First-principles data

hybrid DFT (HSE06) predicts that beta-barium orthotitanate has a unit-cell parameter a of 6.164 Å, a lattice constant b of 7.672 Å, a unit cell dimension c of 11.878 Å and an angle between the a and c axes of 117.43 degrees.